Calculated properties

formula	symmetry	system	theory	remark	²⁹Si A-tensor principal component of least magnitude [MHz]	²⁹Si hyperfine parameter A_2 (principal values ordered by magnitude) [MHz]	silicon-29 hyperfine interaction along the principal axis of strongest coupling [MHz]
diamond cubic Si	Fd-3m	interstitial Si, charge -1, spin 1/2, about C2v symmetry, nucleus: Si with 4 Si at 2.35 to 2.37 Å, 2.95 Å from the atom with the most spin, mean of 4 alike	HSE06	probably depends on the cell's size; sensitive to the k-mesh; the isotropic part lacks core polarization	-91.5	-92.3	-98.9